Compound & Symmetry & Theory & Remark & Result \\
\hline
scheelite-type BaWO$_{4}$ & #88 & DFT (LDA) & - & calculated direct band gap 4.597 eV \\
Ag2Fe3Ge & R-3m & DFT-PBEsol & not the ground state & net magnetization 1.16 μB/atom \\
tetragonal CaScTl$_{6}$ & #123 & N12 & - & calculated band gap 0.00 eV \\
monoclinic Pb$_{2}$Zn$_{2}$Se$_{3}$Te & #5 & DFT-HSE06 & doubtful: it includes the strain energy of another functional's geometry & formation energy from the elements -0.53 eV per atom \\